First-principles data

ordered Cd0.2Zn0.8S (No. 160), +1.2% equibiaxial strain in (10-10)
functional: GGA-PBE
electron effective mass m*: 0.17 m0

InAlO3 (No. 148)
functional: r2SCAN meta-GGA
electron effective mass m*: 0.30 m0

Ba4PbSn5O15 (No. 123)
functional: GGA-PBEsol
electron effective mass m*: 0.19 m0

pyrophanite (manganese titanate)
functional: GGA-PBE
remark: doubtful
electron effective mass m*: 2.48 m0

indium niobate (InNbO4) (No. 65)
functional: GGA-PBE
electron effective mass m*: 0.68 m0

Li6PAs (P-6m2), +3% biaxial strain in the (10-10) plane
functional: AM05
electron effective mass m*: 0.30 m0

TiSiO4 (P63mc), on the lattice of SnSiO4
functional: GGA-PBEsol
electron effective mass m*: 3.08 m0

Sn2SSe3 (P-3m1), -2% uniaxial strain along [1-100]
functional: PBE+D3(BJ)
electron effective mass m*: 0.29 m0

rock-salt strontium sulfide
functional: WC
electron effective mass m*: 0.39 m0

BiSbS3, two-dimensional structure, biaxial in-plane strain ε = +6%
functional: PBEsol+D3(BJ)
remark: doubtful: the gap is so narrow that the bands may be inverted
electron effective mass m*: 0.14 m0

WMoSTe3 (No. 156), under uniaxial strain of +1% in the [11-20] direction
functional: DFT-LDA
remark: doubtful
electron effective mass m*: 0.57 m0

magnesium hafnate (MgHfO3) (No. 99), lattice fixed to that of MgTiO3
functional: r2SCAN meta-GGA
electron effective mass m*: 0.41 m0